{"formula": "L12 MnPt₃(111) slab", "sg": "Pm3̄m, no. 221", "case": "6.8 Å film", "xc": "MACE-MPA-0 (machine-learned potential)", "surface energy γ [J/m2]": 1.64}
{"formula": "orthorhombic ordered Hf₀.₅Ti₀.₅Si(100) slab", "sg": "Pmn2₁, no. 31", "case": "7.4 Å film", "xc": "GGA-PBEsol", "density of states within about 0.2 eV of the Fermi energy [states/eV per atom]": 0.621}
{"formula": "θ-Al2O3", "sg": "C2/m", "case": "(100) surface, 5.8 Å film", "expt.": "bulk Al2O3 (θ, C2/m): band gap = 7.4 eV", "xc": "HSE06@PBE", "computed bandgap [eV]": 6.18}
{"formula": "molybdenum trioxide (MoO₃)", "case": "tantalum-on-molybdenum substitution in a sheet, 25% Ta", "xc": "GGA-PBEsol", "remark": "doubtful", "electron affinity [eV]": 8.14}
{"formula": "trigonal As₃BGa₂", "sg": "P3m1, no. 156", "xc": "r²SCAN", "average volume per atom [Å3/atom]": 19.7}
{"formula": "orthorhombic O₄SnTi", "sg": "Cmmm, no. 65", "xc": "RPBE", "computed bandgap [eV]": 1.70}
{"formula": "orthorhombic ordered Hf₀.₅Zr₀.₅O₂(010) slab", "sg": "Pmmn, no. 59", "case": "7.2 Å film", "xc": "r²SCAN", "computed bandgap [eV]": 4.08}
{"formula": "Al2SeS", "sg": "Pmn21", "case": "(100) surface, 9.4 Å film", "xc": "r²SCAN", "electron affinity [eV]": 4.08}
{"formula": "trigonal MoP₃TaW", "sg": "P3m1, no. 156", "case": "neutral tantalum-on-tungsten antisite, 24-atom cell", "xc": "GGA-PBEsol", "average outward displacement of the defect's nearest neighbors [Å]": 0.021, "greatest distance moved by any host atom [Å]": 0.022}
{"formula": "rhombohedral yttrium orthoaluminate (YAlO₃)", "sg": "R3̄c, no. 167", "case": "(112̄0) slab, 5.3 Å film", "xc": "r²SCAN", "ionization potential (IP) [eV]": 6.56}
{"formula": "trigonal GeSe₆Sn₂", "sg": "P3̄1m, no. 162", "xc": "PET-OMAD-S+D3(BJ) (machine-learned potential)", "remark": "doubtful: it relaxed to a cell whose proportions differ from the given one's by over 8%", "formation energy [eV/atom]": -0.30}
{"formula": "anatase-type zirconia", "sg": "I4₁/amd, no. 141", "case": "nitrogen-on-oxygen substitution, 1 in 20", "xc": "GGA-PBEsol", "net spin magnetic moment per cell [μ_B]": 1, "largest single-site spin moment (m_max) [μ_B]": 0.488}
{"formula": "monoclinic Cs₂PdPt₂S₄", "sg": "C2/m, no. 12", "xc": "GGA-PBEsol", "formation energy [eV/atom]": -0.79}
{"formula": "hexagonal ordered GaTe₀.₅Se₀.₅", "sg": "P6̄m2, no. 187", "xc": "PET-OMat-S+D3(BJ) (machine-learned potential)", "bulk elastic modulus [GPa]": 29}
{"formula": "Ge3C", "sg": "P-6m2", "case": "neutral Ge vacancy (site 3 of 3), 32-atom cell, Ge-rich", "xc": "LAK", "remark": "doubtful: it includes the strain energy of another functional's geometry", "defect formation energy [eV]": -0.25}
{"formula": "trigonal BiSbTe₂", "sg": "P3m1, no. 156", "case": "neutral vacancy on the bismuth sublattice (site 1 of 3), 36-atom cell", "xc": "PBE+D3(BJ)", "remark": "doubtful: the moment doesn't fit the electron count, so bands are partly filled on this k-mesh", "net spin magnetic moment per cell [μ_B]": 0.637, "largest single-site spin moment (m_max) [μ_B]": 0.028}